Computed values

With hybrid DFT (HSE06), we obtain for a V_O + H + F complex near the a-SiO2/a-InGaZnO4 interface (0.3 Å into the a-SiO2 from interface 1) (remark: one site in one model; shallow levels aren't counted) a q for E_VBM ≤ EF ≤ E_CBM in a-InGaZnO4 of 2 e.